First-principles data

Crystal & Space group & Case & Theory & Remark & Result \\
\hline
tetragonal SnO & - & Y replacing Sn & DD-RSH-CAM & - & distance from the Y atom to its nearest neighbour, O (charge +1) 2.19 Å; displacement of the Y atom from the lattice site (charge +1) 0.06 Å \\
a-In–Ga–Zn–O with cation ratio In:Ga:Zn = 3:1:1 & - & O atom (bonded to 2 In and 1 Zn at 1.99 to 2.09 Å), defect-free, quenched sample 2 & r2SCAN & such values missed their lab check; a learned potential made the glass; the sign means little, as η is near 1 & quadrupole coupling C_Q of ¹⁷O 2.60 MHz; field-gradient asymmetry η 0.92 \\
zircon-type ZrSiO$_4$ & - & Au replacing Si & r2SCAN & the spin is unsure & unpaired electrons (charge +1) 0.0; unpaired electrons (charge 0) 1; unpaired electrons (charge -1) 0.0; unpaired electrons (charge -2) 1; unpaired electrons (charge -3) 0.0; local moment on the Au atom (charge 0, in its PAW sphere) 0.27 μB \\
bare Cu(111) & - & H2O adsorbed on a full inhibitor layer of acetylacetone (enol) (bound by Hacac → C5H7O2* + ½ H2; 2.7 per nm²), 1.48 nm² cell & RPBE//r2SCAN+rVV10 & r2SCAN+rVV10 missed its lab check on layers' densities and losses; includes a rearrangement of the surface & molecular adsorption energy (negative if bound) -0.19 eV \\
a-Si$_3$N$_4$ surface bearing 4.3 NH$_2$ groups and 4.3 NH groups per nm² & - & reaction [C2H3O2]* + Mo(C6H6)2 → [C2H3O2]Mo(C6H6)* + C6H6 at a full inhibitor layer of acetic acid (bound by AcOH + NH2* → C2H3O2* + NH3; 4.3 per nm²), less one molecule per cell,, 1.16 nm² cell, gas at 10 Pa & transition-state theory on optB88-vdW//r2SCAN+rVV10 & not checked against measurements; a structure isn't fully relaxed; from a constrained structure, not a true saddle; its edge-sharing tetrahedra may be unusually reactive; one patch of a glass that a learned potential made; the slab has a lower form; the true top may be higher; with estimated vibrations & log10 of the reaction probability per collision (250 °C) -2.2 \\
transfer of one N(CH$_3$)$_2$ ligand from adsorbed Al(N(CH$_3$)$_2$)F$_2$ to the Al-terminated γ-TiAl(110) surface to leave adsorbed AlF$_2$ & - & - & RPBE//rev-vdW-DF2 & this method puts whole depositions too far uphill & reaction energy (each species adsorbed separately) 0.50 eV \\
monoclinic InGaZnO$_4$ & P2/m & antisite Ga on the In sublattice, with its cations ordered, in its lowest form at each charge & HSE06 & not checked against measurements & relaxation volume (charge 0) -6.8 Å³; slope of the formation energy with tensile biaxial strain in the (001) plane (charge 0) 163 meV/%; slope of the formation energy with tensile strain under uniaxial stress along [100] (charge 0) 51 meV/% \\
YRu2Si2 & I4/mmm & (001) top surface, current along [100], single crystal with fully diffuse surfaces & r2SCAN + a Boltzmann size-effect model & not checked against measurements; its bulk resistivity comes from a calculation that missed its lab check & thin-film resistivity at 295 K (5 nm thick) 33.9 μΩ cm; thin-film resistivity at 295 K (10 nm thick) 26.5 μΩ cm; thin-film resistivity at 295 K (20 nm thick) 22.4 μΩ cm \\
ZnO (wurtzite), Ga content 8.33% of cation sites, compensating cation vacancies 4.17% of cation sites & - & stress-free, one quasi-random Zn42Ga4O48 cell & HSE06 & not checked against measurements & static permittivity perpendicular to c (at fixed strain) 8.14; static permittivity along c (at fixed strain) 9.56 \\
diffusion of the Ti vacancy along the (101) twin boundary in C54 TiSi2 & - & with a the shortest axis and c the longest & r2SCAN & not checked against measurements & segregation energy from the same defect in bulk TiSi2 (negative if bound) -0.62 eV \\
wurtzite CoO(0001) with 5.7 bridging OH per nm² (a model of cobalt's native oxide), carrying the product of MoCl5 → MoCl4* + Cl* & - & H2 adsorbed, 1.40 nm² cell & r2SCAN+rVV10 & the precursor's own reaction is doubtful & shortest distance from the molecule's H to the surface's Mo 2.28 Å; net Bader charge of the adsorbed molecule 0.01 e \\
Si(001)-2x1:H & - & reaction Si2H6(g) + H* → SiH3* + SiH4(g) (exchange with a surface group; the molecule's Si atom gives one of its own H atoms to the leaving group, and takes the surface's) at a surface Ge atom next to Si, 2.36 nm² cell & rev-vdW-DF2//r2SCAN+rVV10 & not checked against measurements & adsorption energy before reaction (negative if bound) -0.35 eV; reaction energy (from the separated reactants to the separated products) -0.44 eV; reaction energy (from the separated reactants to the adsorbed products, before desorption) -0.60 eV; desorption energy of the gaseous product 0.15 eV \\